DFT (r2SCAN) gives La2Ni2Cu (P4/mbm) an unscreened plasma frequency of 3.51 eV, a root mean square (RMS) electron velocity on the Fermi surface of 3.43 ×10⁵ m/s, a ρ·λ of 14.9 ×10⁻¹⁶ Ω m², a lowest plasma frequency ωp of 3.48 eV, a maximum Drude plasma frequency of 3.57 eV and a ρλ along the most favorable axis of 13.8 ×10⁻¹⁶ Ω m².
DFT (r2SCAN) gives Ni2RuSe4 (P-1) an unscreened plasma frequency of 2.61 eV, a root mean square (RMS) electron velocity on the Fermi surface of 2.83 ×10⁵ m/s, a ρ·λ of 22.5 ×10⁻¹⁶ Ω m², a lowest plasma frequency ωp of 2.30 eV, a maximum Drude plasma frequency of 2.98 eV and a ρλ along the most favorable axis of 18.0 ×10⁻¹⁶ Ω m².
DFT (r2SCAN) gives ScRh2 (Fd-3m) an unscreened plasma frequency of 3.54 eV, a root mean square (RMS) electron velocity on the Fermi surface of 3.73 ×10⁵ m/s and a ρ·λ of 15.8 ×10⁻¹⁶ Ω m².
DFT (r2SCAN) predicts that ScNi4Cu2 (I4/mmm) has an unscreened plasma frequency of 3.25 eV, a root mean square (RMS) electron velocity on the Fermi surface of 2.94 ×10⁵ m/s, a ρ·λ of 14.8 ×10⁻¹⁶ Ω m², a lowest plasma frequency ωp of 3.06 eV, a maximum Drude plasma frequency of 3.62 eV and a ρλ along the most favorable axis of 12.0 ×10⁻¹⁶ Ω m².
r2SCAN+rVV10 gives Y5Bi4Te (I4/m) an unscreened plasma frequency of 3.11 eV, a root mean square (RMS) electron velocity on the Fermi surface of 7.08 ×10⁵ m/s, a ρ·λ of 36.5 ×10⁻¹⁶ Ω m², a lowest plasma frequency ωp of 3.08 eV, a maximum Drude plasma frequency of 3.16 eV and a ρλ along the most favorable axis of 34.7 ×10⁻¹⁶ Ω m².
DFT (r2SCAN) gives VFeSb (F-43m) an unscreened plasma frequency of 1.50 eV, a root mean square (RMS) electron velocity on the Fermi surface of 2.64 ×10⁵ m/s, a ρ·λ of 62.9 ×10⁻¹⁶ Ω m² and a transport spin polarisation of 100 %.
DFT (r2SCAN) predicts that Cu2Au5In (I4/mmm) has an unscreened plasma frequency of 7.15 eV, a root mean square (RMS) electron velocity on the Fermi surface of 10.8 ×10⁵ m/s, a ρ·λ of 10.8 ×10⁻¹⁶ Ω m², a lowest plasma frequency ωp of 7.10 eV, a maximum Drude plasma frequency of 7.18 eV and a ρλ along the most favorable axis of 10.7 ×10⁻¹⁶ Ω m².
r2SCAN+rVV10 predicts that K6HgO2 (P-31m) has an unscreened plasma frequency of 1.28 eV, a root mean square (RMS) electron velocity on the Fermi surface of 2.69 ×10⁵ m/s, a ρ·λ of 85.2 ×10⁻¹⁶ Ω m², a lowest plasma frequency ωp of 1.18 eV, a maximum Drude plasma frequency of 1.33 eV and a ρλ along the most favorable axis of 79.4 ×10⁻¹⁶ Ω m².
DFT (r2SCAN) predicts that La2PdPtCu (P21/m) has an unscreened plasma frequency of 2.83 eV, a root mean square (RMS) electron velocity on the Fermi surface of 3.52 ×10⁵ m/s, a ρ·λ of 23.2 ×10⁻¹⁶ Ω m², a lowest plasma frequency ωp of 2.61 eV, a maximum Drude plasma frequency of 3.12 eV and a ρλ along the most favorable axis of 19.3 ×10⁻¹⁶ Ω m².
DFT (r2SCAN) predicts that Sc8Ti (I4/mmm) has an unscreened plasma frequency of 2.03 eV, a root mean square (RMS) electron velocity on the Fermi surface of 1.91 ×10⁵ m/s, a ρ·λ of 24.5 ×10⁻¹⁶ Ω m², a lowest plasma frequency ωp of 2.01 eV, a maximum Drude plasma frequency of 2.06 eV and a ρλ along the most favorable axis of 23.7 ×10⁻¹⁶ Ω m².
DFT (r2SCAN) predicts that Sc3Co2Ga7 (P2/m) has an unscreened plasma frequency of 2.55 eV, a root mean square (RMS) electron velocity on the Fermi surface of 3.04 ×10⁵ m/s, a ρ·λ of 24.7 ×10⁻¹⁶ Ω m², a lowest plasma frequency ωp of 1.49 eV, a maximum Drude plasma frequency of 3.06 eV and a ρλ along the most favorable axis of 17.3 ×10⁻¹⁶ Ω m².
DFT (r2SCAN) predicts that TaRuRh2 (P4/mmm) has an unscreened plasma frequency of 6.15 eV, a root mean square (RMS) electron velocity on the Fermi surface of 5.23 ×10⁵ m/s, a ρ·λ of 7.52 ×10⁻¹⁶ Ω m², a lowest plasma frequency ωp of 5.82 eV, a maximum Drude plasma frequency of 6.77 eV and a ρλ along the most favorable axis of 6.56 ×10⁻¹⁶ Ω m².
DFT (r2SCAN) predicts that Ca5CuIn4 (P4/mmm) has an unscreened plasma frequency of 5.69 eV, a root mean square (RMS) electron velocity on the Fermi surface of 8.19 ×10⁵ m/s, a ρ·λ of 13.4 ×10⁻¹⁶ Ω m², a lowest plasma frequency ωp of 5.23 eV, a maximum Drude plasma frequency of 5.91 eV and a ρλ along the most favorable axis of 12.3 ×10⁻¹⁶ Ω m².
DFT (r2SCAN) predicts that La4IrCu3 (Pmm2) has an unscreened plasma frequency of 3.34 eV, a root mean square (RMS) electron velocity on the Fermi surface of 3.63 ×10⁵ m/s, a ρ·λ of 17.2 ×10⁻¹⁶ Ω m², a lowest plasma frequency ωp of 2.55 eV, a maximum Drude plasma frequency of 3.88 eV and a ρλ along the most favorable axis of 13.0 ×10⁻¹⁶ Ω m².
DFT (r2SCAN) gives Ca6Pd2N (P21/c) an unscreened plasma frequency of 2.20 eV, a root mean square (RMS) electron velocity on the Fermi surface of 3.19 ×10⁵ m/s, a ρ·λ of 35.7 ×10⁻¹⁶ Ω m², a lowest plasma frequency ωp of 1.81 eV, a maximum Drude plasma frequency of 2.70 eV and a ρλ along the most favorable axis of 26.4 ×10⁻¹⁶ Ω m².
DFT (r2SCAN) predicts that YZn (Pnma) has an unscreened plasma frequency of 2.92 eV, a root mean square (RMS) electron velocity on the Fermi surface of 3.44 ×10⁵ m/s, a ρ·λ of 20.9 ×10⁻¹⁶ Ω m², a lowest plasma frequency ωp of 2.35 eV, a maximum Drude plasma frequency of 3.51 eV and a ρλ along the most favorable axis of 15.1 ×10⁻¹⁶ Ω m².